{"formula": "Si(110), with one H on each top Si atom", "case": "surface Si atom (bonded to H and 2 Si, and to O of the adsorbate; 1.4 Å above the adsorbate-free surface's top heavy atom) beside reacted RuO4 (split into HO3Ru (with H from the slab, on Si) and O (on Si)), coverage 0.80 per nm²", "xc": "PBEsol ΔSCF on r²SCAN+rVV10 geometries", "remark": "its lab check passed, but had no case like this; other products may be lower", "Si 2p3/2 binding energy (referenced to the vacuum level of the adsorbate-free surface, calibrated to one measured line) [eV]": 104.19, "XPS chemical shift of Si 2p3/2 from the substrate component [eV]": 0.16}
{"formula": "beta-Si3N4 (0001) (clean surface)", "case": "surface Si atom (bonded to 3 N, and to N of the adsorbate; 0.2 Å below the adsorbate-free surface's top heavy atom; one of 2 alike) beside intact adsorbed HfCp(NMe2)3, adsorbed at an areal density of 0.67/nm²", "xc": "r²SCAN ΔSCF on r²SCAN+rVV10 geometries", "remark": "its lab check passed, but had no case like this; the surface is metastable, as it has a lower form; partly dissociated, with a bond stretched by over 18%; at best metastable, as a reacted form is lower", "Si 2p3/2 binding energy (referenced to the vacuum level of the adsorbate-free surface, calibrated to one measured line) [eV]": 106.96, "XPS chemical shift of Si 2p3/2 from the substrate component [eV]": 0.15, "initial-state contribution to the Si 2p3/2 core-level shift relative to the substrate peak [eV]": 0.23, "final-state contribution to the Si 2p3/2 core-level shift relative to the substrate peak [eV]": -0.08}
{"formula": "SiO2(101) (α-cristobalite, single SiOH: 4.9 nm⁻²)", "case": "Si atom (in a molecule with no bond to the surface; bonded to 2 O and 2 C) of intact adsorbed SiMe2(OMe)2, adsorbed at an areal density of 0.61/nm²", "xc": "r²SCAN ΔSCF on r²SCAN+rVV10 geometries", "remark": "its lab check passed, but had no case like this", "Si 2p3/2 binding energy (referenced to the vacuum level of the adsorbate-free surface, calibrated to one measured line) [eV]": 107.39, "XPS chemical shift of Si 2p3/2 from the substrate component [eV]": -1.25, "initial-state contribution to the Si 2p3/2 core-level shift relative to the substrate peak [eV]": -1.10, "final-state contribution to the Si 2p3/2 core-level shift relative to the substrate peak [eV]": -0.15}
{"formula": "bare Mo(110)", "case": "Si atom (bonded to 2 H and 2 N, and to 4 Mo of the surface) of intact adsorbed SiH2(NHtBu)2, coverage 0.65 per nm²", "xc": "RPBE ΔSCF on r²SCAN+rVV10 geometries", "remark": "its lab check passed, but had no case like this; at best metastable, as a reacted form is lower", "Si 2p3/2 core-level binding energy relative to EF (calibrated against one experimental peak) [eV]": 100.80}
{"formula": "clean Si0.5Ge0.5(100)-p(2×2) with buckled dimers", "case": "surface Si atom (bonded to Si and Ge, and to 2 O of the adsorbate; 0.8 Å below the adsorbate-free surface's top heavy atom) beside reacted RuO4 (split into ORu (on Ge and Si), 2 × O (on Ge and Si) and O (on Si)), adsorbed at an areal density of 0.82/nm²", "xc": "r²SCAN ΔSCF on r²SCAN+rVV10 geometries", "remark": "its lab check passed, but had no case like this; one random arrangement of the alloy; other products may be lower", "Si 2p3/2 binding energy (referenced to the vacuum level of the adsorbate-free surface, calibrated to one measured line) [eV]": 104.73, "XPS chemical shift of Si 2p3/2 from the substrate component [eV]": 0.52, "initial-state contribution to the Si 2p3/2 core-level shift relative to the substrate peak [eV]": -0.05, "final-state contribution to the Si 2p3/2 core-level shift relative to the substrate peak [eV]": 0.57}
{"formula": "bare C54-TiSi2(001)", "case": "surface Si atom (bonded to Si and 4 Ti, and to W of the adsorbate; 0.1 Å below the adsorbate-free surface's top heavy atom; one of 2 alike) beside intact adsorbed WCl5, coverage 0.64 per nm²", "xc": "r²SCAN ΔSCF on r²SCAN+rVV10 geometries", "remark": "its lab check passed, but had no case like this; the thin slab distorts; the surface is metastable, as it has a lower form; at best metastable, as a reacted form is lower", "Si 2p3/2 core-level binding energy relative to EF (calibrated against one experimental peak) [eV]": 99.16, "XPS chemical shift of Si 2p3/2 from the substrate component [eV]": 0.18, "initial-state contribution to the Si 2p3/2 core-level shift relative to the substrate peak [eV]": 0.15, "final-state contribution to the Si 2p3/2 core-level shift relative to the substrate peak [eV]": 0.03}
{"formula": "bare, unpassivated NiSi(010) (space group No. 62, Pnma setting, b shortest)", "case": "surface Si atom (bonded to 4 Ni and Si, and to In of the adsorbate; level with the adsorbate-free surface's top heavy atom) beside intact adsorbed InCl3, adsorbed at an areal density of 0.89/nm²", "xc": "PBEsol ΔSCF on r²SCAN+rVV10 geometries", "remark": "its lab check passed, but had no case like this; the thin slab distorts; the surface is metastable, as it has a lower form; partly dissociated, with a bond stretched by over 18%; at best metastable, as a reacted form is lower", "Si 2p3/2 core-level binding energy relative to EF (calibrated against one experimental peak) [eV]": 99.58, "XPS chemical shift of Si 2p3/2 from the substrate component [eV]": -0.19}
{"formula": "pristine p(2×2)-reconstructed Ge(100) with buckled dimers", "case": "Si atom (bonded to 3 Cl and Si, and to Ge of the surface) of intact adsorbed Si2Cl6, adsorbed at an areal density of 0.78/nm²", "xc": "PBEsol ΔSCF on r²SCAN+rVV10 geometries", "remark": "its lab check passed, but had no case like this; at best metastable, as a reacted form is lower", "Si 2p3/2 binding energy (referenced to the vacuum level of the adsorbate-free surface, calibrated to one measured line) [eV]": 106.31}
{"formula": "bare monoclinic ZrO2(-111)", "case": "Si atom (in C3H9OSi; bonded to O and 3 C) of reacted SiMe3(OH) (split into C3H9OSi (on Zr) and H (on O)), coverage 0.75 per nm²", "xc": "PBEsol ΔSCF on r²SCAN+rVV10 geometries", "remark": "its lab check passed, but had no case like this; other products may be lower", "Si 2p3/2 binding energy (referenced to the vacuum level of the adsorbate-free surface, calibrated to one measured line) [eV]": 105.39}
{"formula": "bare zinc-blende ZnS(110)", "case": "Si atom (bonded to N and 3 C) of intact adsorbed SiMe3(NMe2), coverage 0.82 per nm²", "xc": "r²SCAN ΔSCF on r²SCAN+rVV10 geometries", "remark": "its lab check passed, but had no case like this", "Si 2p3/2 binding energy (referenced to the vacuum level of the adsorbate-free surface, calibrated to one measured line) [eV]": 106.33}
{"formula": "GaN(0001) with OH (θ = 3/4) and H2O (θ = 1/4) coadsorbed on separate top-layer Ga atoms", "case": "Si atom (in C5H16NSi, which has no bond to the surface; bonded to 3 C and N) of reacted SiMe3(NMe2) (turned into C5H16NSi (with H from the slab, with no bond to the surface)), adsorbed at an areal density of 0.95/nm²", "xc": "r²SCAN ΔSCF on r²SCAN+rVV10 geometries", "remark": "its lab check passed, but had no case like this; the slab has an unscreened polarization field; the surface is metastable, as it has a lower form; the slab's own field lowers the top's lines by roughly 0.2 eV against the substrate's; other products may be lower", "Si 2p3/2 binding energy (referenced to the vacuum level of the adsorbate-free surface, calibrated to one measured line) [eV]": 106.99}
{"formula": "clean c-TaN(100) with a distorted structure", "case": "Si atom (bonded to H and 3 Cl, and to Ta of the surface) of intact adsorbed SiHCl3, adsorbed at an areal density of 0.65/nm²", "xc": "r²SCAN ΔSCF on r²SCAN+rVV10 geometries", "remark": "its lab check passed, but had no case like this; the thin slab distorts; the surface is metastable, as it has a lower form; partly dissociated, with a bond stretched by over 18%; the slab is probably too thin, so it may be 0.4 eV off; at best metastable, as a reacted form is lower", "Si 2p3/2 core-level binding energy relative to EF (calibrated against one experimental peak) [eV]": 101.26}